* Zr2SiAs3 (P-4m2): r2SCAN reflectance at 450 nm 51 %, reflectance at 550 nm 49 %, reflectance at 633 nm 49 %, reflectance at 650 nm 49 %
* lanthanum iridium zinc germanide (La2Ir4ZnGe3) (P-4m2, no. 115): r2SCAN reflectance at 450 nm 46 %, reflectance at 550 nm 52 %, reflectance at 633 nm 52 %, reflectance at 650 nm 53 %
* calcium palladium boride (Ca3Pd7B2) (R-3m, no. 166): r2SCAN reflectance at 450 nm 51 %, reflectance at 550 nm 58 %, reflectance at 633 nm 58 %, reflectance at 650 nm 59 %
* scandium nickel germanide (Sc3Ni2Ge4) (C2/m, no. 12): r2SCAN reflectance at 450 nm 47 %, reflectance at 550 nm 48 %, reflectance at 633 nm 49 %, reflectance at 650 nm 49 %
* Sc4Ag3Ga intermetallic (R-3m, no. 166): r2SCAN reflectance at 450 nm 43 %, reflectance at 550 nm 41 %, reflectance at 633 nm 44 %, reflectance at 650 nm 44 %
* La8Zn2Sn intermetallic (C2/m, no. 12): r2SCAN reflectance at 450 nm 62 %, reflectance at 550 nm 64 %, reflectance at 633 nm 65 %, reflectance at 650 nm 66 %
* LaMg4Ag2 intermetallic (Cmmm, no. 65): r2SCAN reflectance at 450 nm 63 %, reflectance at 550 nm 66 %, reflectance at 633 nm 74 %, reflectance at 650 nm 74 %
* CaYbZn4 (Imm2): r2SCAN reflectance at 450 nm 63 %, reflectance at 550 nm 69 %, reflectance at 633 nm 66 %, reflectance at 650 nm 66 %
* VNi2Pt intermetallic (I-4m2, no. 119): r2SCAN reflectance at 450 nm 71 %, reflectance at 550 nm 70 %, reflectance at 633 nm 64 %, reflectance at 650 nm 64 %
* Sc3TiNi4 (P4/mmm): r2SCAN reflectance at 450 nm 40 %, reflectance at 550 nm 35 %, reflectance at 633 nm 39 %, reflectance at 650 nm 40 %
* Sc5Sb4As (I4/mmm): r2SCAN reflectance at 450 nm 44 %, reflectance at 550 nm 44 %, reflectance at 633 nm 44 %, reflectance at 650 nm 44 %
* Y2Zn5Ga3 (Ibam): r2SCAN reflectance at 450 nm 53 %, reflectance at 550 nm 53 %, reflectance at 633 nm 53 %, reflectance at 650 nm 54 %